DFT results

crystal	symmetry	system	method	γ_(001) (most stable termination, Ru-rich limit) [J/m2]
ScRuP	P-62m	face: (0 0 1), rich: Ru	r²SCAN	1.97